Task: estimate the EAM (force field) result for orthorhombic FeNi7 (Cmmm, No. 65) (uniaxially strained by +2.4% along [001]).
Answer: strain energy per atom 3.657 meV/atom and σ (uniaxial, tension positive) 4.223 GPa

Task: estimate the GGA-PBE result for orthorhombic TiWSi4 (Amm2, No. 38) ((001) plane strained biaxially by -2.4%) (remark: doubtful).
Answer: strain energy per atom 13.12 meV/atom